Fe3Ir8, (100) film, about 8 Å thick ({510} on the underlying cubic axes), with Co for the outermost Ir | HSE06 hybrid DFT | DOS near EF (about ±0.2 eV): 0.530 states/eV per atom | spin polarization near the Fermi level: 5.74 % | maximum local spin moment: 3.565 Bohr magnetons
tetragonal CaMgGe in P4/nmm, tetragonal | HSE06 hybrid DFT | theoretical widest gap in the density of states around EF: 0.562 eV | theoretical E_gap (HOMO-LUMO): 0.562 eV